interstitial In in densified vitreous SiO2, charge +1 e, most stable site in each amorphous cell, cell-averaged by DFT-r2SCAN (remark: this method missed its lab check; the glass is a bond-switching model) => distance between In and the closest atom 2.70 angstrom
Se1 Zn1 in F-43m, no. 216, In_Zn at the Zn core of the 30° Shockley partial dislocation, Burgers vector 1/6⟨112⟩, line along ⟨110⟩, glide plane (111), core structure: glide set, unreconstructed, one defect per 16.0 Å of line by DFT-r2SCAN => nearest-neighbor distance of In in bulk, q = +1 2.59 angstrom, q_Löwdin(In), bulk, defect charge +1 0.41 e